{"formula": "substitutional Ir on one Al site 2.9 Å below the Al-terminated NiAl(100) surface", "xc": "rev-vdW-DF2", "height of Ir above the clean surface's top atoms [Å]": -2.73, "displacement of Ir from the lattice site [Å]": 0.13, "distance from Ir to the nearest Al [Å]": 2.53, "distance from Ir to the nearest Ni [Å]": 2.65, "Bader charge of Ir [e]": -1.57, "largest displacement of a host atom [Å]": 0.33}
{"formula": "Ir in place of one Co atom in the top plane of the ferromagnetic Co(0001) surface", "xc": "rev-vdW-DF2", "height of Ir above the clean surface's top atoms [Å]": 0.10, "displacement of Ir from the lattice site [Å]": 0.10, "distance from Ir to the nearest Co [Å]": 2.51, "Bader charge of Ir [e]": -0.60, "change in the slab's magnetic moment [μB]": -0.8, "largest displacement of a host atom [Å]": 0.04}